First-principles data

Crystal & Symmetry & Case & Functional & D(E) averaged from about 0.4 eV below to about 0.4 eV above E$_{F}$ [states/eV per atom] \\
\hline
cubic GaHfMgRh & F$\bar{4}$3m & neutral hydrogen interstitial, supercell of 32 atoms & DFT-r2SCAN & 0.393 \\
tetragonal Pt$_{2}$SrZn$_{4}$ & P4$_{2}$/mnm & - & DFT-HSE06 & 0.238 \\